{"compound": "CsSrP", "space_group": "P4/nmm", "method": "DFT-PBEsol", "Debye characteristic temperature from elastic data [K]": 153.7}
{"compound": "Cs2Sn2O3", "space_group": "R-3m", "method": "DFT-PBEsol", "Debye characteristic temperature from elastic data [K]": 210.6}